First-principles data

DFT (LDA) gives antipolar orthorhombic (Pbca) Hf0.5Zr0.5O2 with Ce on 6.25% of the cation sites (clamped to the polar phase's (001) plane at 0% biaxial strain, in its own lowest orientation, one quasi-random Hf15Zr15Ce2O64 cell) (remark: not checked against measurements) a computed band-gap energy (counting any defect levels) of 2.32 eV.

a collision-limit estimate on PBE0-D3(BJ) predicts that the gas-phase reaction YBr → Y + Br (remark: not checked against measurements) has an upper limit of log10 k∞ (k∞ in s⁻¹) at 200 °C of -33.1, an upper limit of log10 k∞ (k∞ in s⁻¹) at 300 °C of -24.7 and an upper limit of log10 k∞ (k∞ in s⁻¹) at 400 °C of -18.8.